{"formula": "diamond cubic Si", "sg": "Fd-3m", "xc": "HSE06", "bulk modulus K [GPa]": 98, "experiment": "bulk modulus = 97.9 GPa (diamond anvil XRD)"}
{"formula": "CsCl-type TmCd", "xc": "PBE", "bulk modulus K [GPa]": 61}